Calculated properties

| formula | system | method | remark | result |
|---|---|---|---|---|
| gaseous CF2CCHCCF | 10 Pa in N$_{2}$ carrier gas at 100 Pa | unimolecular rate theory on r2SCAN-D4//PBE0-D3(BJ) | the same calculation in ωB97M-V missed its lab check on main-group rates; faster routes may be missing | log10 of an upper bound on the summed rates of all one-step unimolecular decomposition channels in s⁻¹ at 100 °C -26.2; log10 of an upper bound on the summed rates of all one-step unimolecular decomposition channels in s⁻¹ at 200 °C -17.1; log10 of an upper bound on the summed rates of all one-step unimolecular decomposition channels in s⁻¹ at 300 °C -11.1; log10 of an upper bound on the summed rates of all one-step unimolecular decomposition channels in s⁻¹ at 400 °C -6.9; lower bound on decomposition temperature T$_{dec}$, defined by a total one-step unimolecular rate of 0.01 s⁻¹ 570 °C |
| CH3CC adsorbed on Si-terminated tetragonal MoSi2(112) | - | RPBE//rev-vdW-DF2 | the same calculation in rev-vdW-DF2 missed its lab check; the surface itself rearranges | energy of formation from CH$_{4}$(g) and H$_{2}$(g) 3.90 eV |
| formation of SbF(OH)$_{2}$ and Sb(OH)$_{3}$ from HF and Sb(OH)$_{2}$(OSb(OH)$_{2}$) in an aqueous medium | 1 M undissociated species in pure water, implicit solvent only | DLPNO-CCSD(T)/CBS//B3LYP-D4 plus ωB97M-V/SMD solvation | checked against only a few measurements; the continuum hydrates HF too weakly | free energy of reaction ΔG$_{r}$ (T = 25 °C) -36.3 kJ mol⁻¹ |
| corundum-type Ga$_{2}$O$_{3}$ | Ti$_{Ga}$ center, defect charge +1, conc. 1E20 cm-3, temp. 300 K, relaxation-time approx., w/o free-carrier scattering | r2SCAN + T-matrix and Boltzmann transport | this method missed its lab check on dopants that give free carriers; the defect's scattering is probably a little low | upper cutoff frequency for 50% of the cumulative phonon thermal conductivity 2.6 THz; Λ$_{ph}$ at 50% cumulative κ$_{ph}$ 67 nm |